Calculated properties

Q: What does DFT-r2SCAN give for hafnium at the titanium position (Hf_Ti) (site 1 of 2) in NbRu4TaTi2 [P4/mmm, tetragonal] (25% Hf-doped) (remark: doubtful)?
A: The DOS within ~0.4 eV of E_F is 0.766 states/eV per atom.